DFT results

Q: What does optB88-vdW give for half-Heusler LiAlGe?
A: The calculated smallest direct gap is 1.156 eV.

Q: What does DFT-PBEsol give for Ba3SrSi2S8 in C2, no. 5 (remark: doubtful)?
A: The hole mass (harmonic mean over directions) is 1.428 m_e.

Task: estimate the GW (G₀W₀@PBE) result for Ba2TlIO6 in R-3.
Answer: calculated band gap 3.5 eV

Q: What does DFT-PBEsol give for SrAgIrGe2 in I-4m2, no. 119?
A: The elastic constant C33 is 129.0 GPa, the elastic constant C44 is 47.52 GPa, the Drude plasma energy (mean over directions) is 4.692 eV, the Drude plasma energy (in the basal plane) is 4.686 eV, the Drude plasma energy (along c) is 4.705 eV and the resistivity times mean free path, ρλ (mean over directions) is 13.79 10⁻¹⁶ Ω m².

Task: estimate the BEEF-vdW result for PN2F5 in P1, no. 1 (remark: doubtful).
Answer: volume 17 Å³ per atom

Task: estimate the MS0 result for LaNi2P2 in I4/mmm, no. 139 (P = 2.5 GPa).
Answer: density of states within about 0.2 eV of the Fermi level 0.355 states/eV per atom

Task: estimate the SCAN+rVV10 result for Mg3NiO4 in Pm-3m, no. 221 (uniaxially strained by +3% along [110]).
Answer: largest spin moment on one atom 1.567 μB

Task: estimate the MACE-MPA-0 (machine-learned potential) result for Yb4Sb2O in I4/mmm (remark: without LO-TO splitting).
Answer: highest zone-center phonon 246 cm⁻¹

Q: What does r2SCAN+SOC give for Sc2PBi in P63/mmc, no. 194 (P = 1.5 GPa)?
A: The volume is 22 Å³ per atom.

Task: estimate the rSCAN result for CsLiZnTe2 in I-4m2, no. 119.
Answer: electron effective mass 0.21 electron masses

Task: estimate the DFT (r2SCAN) result for Sn9Si in R3m (+3% biaxial strain in the (0001) plane, other dimensions held) (remark: without LO-TO splitting).
Answer: highest zone-center phonon 309 cm⁻¹

Task: estimate the r2SCAN+D3(BJ) result for HfZrS3Te in Cm, no. 8 (biaxial ε_∥ = -0.75%, (100) plane).
Answer: longest distance from S to its first shell of neighbours 2.574 Å and strain normal to the (100) plane 0.319 %

Task: estimate the r2SCAN+SOC result for Cu2GaBS4 in I-4, no. 82 (uniaxially strained by +1.5% along [100]).
Answer: energy relative to the unstrained cell 1.029 meV/atom and uniaxial stress, positive in tension 1.367 GPa

Task: estimate the DFT-PBEsol result for Rb5CuSbAs in R3m, no. 160 (remark: without LO-TO splitting).
Answer: highest zone-center phonon 263 cm⁻¹

Q: What does DFT-PBEsol give for ZnTa2S6 in P42/mnm, no. 136 (remark: without LO-TO splitting)?
A: The highest zone-center phonon is 438 cm⁻¹.

Q: What does DFT-PBEsol give for B5PAsSb3 in R3m, no. 160 (biaxial ε_∥ = +1.5%, (10-10) plane)?
A: The volume is 16 Å³ per atom.